Calculated properties

Task: estimate the r2SCAN meta-GGA result for NaMnN2 [I-42d].
Answer: mass density 3.45 g/cm^3, cohesive energy per atom 3.77 eV/atom and total density of states (TDOS) at E_F 0.267 per eV per atom

Q: What does r2SCAN meta-GGA give for CuO₄V [C2/c, No. 15]?
A: The mass density is 3.31 g/cm^3, the energy relative to competing phases is 129 meV/atom and the cohesive energy per atom is 4.92 eV/atom.

Q: What does r2SCAN+rVV10 give for KSSbSe [Cc, No. 9]?
A: The mass density is 3.62 g/cm^3, the energy relative to competing phases is 17 meV/atom and the cohesive energy per atom is 3.20 eV/atom.

Task: estimate the r2SCAN+U result for Ca₂ClFeO₃ [P4/nmm, No. 129].
Answer: mass density 3.61 g/cm^3 and energy relative to competing phases 6 meV/atom

Q: What does r2SCAN+U+rVV10 give for Cl₁₁Fe₂Fr₇ [C2/m, No. 12]?
A: The mass density is 5.17 g/cm^3.

Q: What does r2SCAN meta-GGA give for LiBa2IO6 [Fm-3m]?
A: The mass density is 6.08 g/cm^3, the energy relative to competing phases is -43 meV/atom and the cohesive energy per atom is 4.42 eV/atom.

Task: estimate the r2SCAN+rVV10 result for AsBaCsP₆ [P2₁/m, No. 11].
Answer: mass density 3.16 g/cm^3, energy relative to competing phases 46 meV/atom and cohesive energy per atom 3.58 eV/atom

Q: What does r2SCAN+U give for CsMo₂O₈V [P-3m1, No. 164]?
A: The mass density is 3.68 g/cm^3 and the energy relative to competing phases is -2 meV/atom.